Calculated properties

formula, symmetry, system, functional, remark, isotropic hyperfine coupling constant of ¹⁷⁷Hf [MHz], ¹⁷⁷Hf dipolar HFC A_dip (A∥ = A_iso + 2A_dip) [MHz]
HfO2, Pca21, "F on O's site next to Sc on Hf's site, charge +1, spin 1/2, on the O site with 3 Hf at a mean 2.10 Å, about C1 symmetry, nucleus: Hf with 7 O at 2.03 to 2.24 Å, 2.24 Å from the atom with the most spin", PBEsol on HSE06 geometries, "a lower, rearranged state exists; the electron may be partly the host's own; the isotropic part lacks core polarization", -11.8, -0.34
ordered Hf₀.₅Zr₀.₅O₂, "Pc, #7", "magnesium-tungsten pair (Mg_Hf–W_Hf), polar orthorhombic phase, Hf and Zr in alternate (001) planes, charge -1, spin 1/2, about C1 symmetry, nucleus: Hf with 7 O at 2.03 to 2.26 Å, 3.81 Å from the atom with the most spin", DFT-HSE06, hardly checked against measurements for such a metal; the isotropic part lacks core polarization, 3.40, 0.34
beta-silicon nitride, -, "hafnium-oxygen pair (Hf_Si–Oᵢ), charge -1, spin 1/2, about C1 symmetry, nucleus: Hf with 4 N at 1.99 to 2.08 Å and 1 O at 2.04 Å, part of the defect, 2.04 Å from the atom with the most spin", r2SCAN on HSE06 geometries, this charge is never the stable one; the isotropic part lacks core polarization, -27.5, 1.65
HfSiO4, I41/amd, "Sn on Hf's site, charge +1, spin 1/2, about C1 symmetry, nucleus: Hf with 8 O at 2.05 to 2.28 Å, 2.12 Å from the atom with the most spin", DFT-HSE06, the isotropic part lacks core polarization, -17.0, -0.63
alpha-quartz silicon dioxide, "P3₂21, #154", "hafnium-hafnium pair (Hf_Si–Hf_Si), charge +1, spin 1/2, about C1 symmetry, nucleus: Hf with 6 O at 1.90 to 2.84 Å, part of the defect, 2.14 Å from the atom with the most spin", DD-PBE0 on HSE06 geometries, the isotropic part lacks core polarization, -30.6, -0.44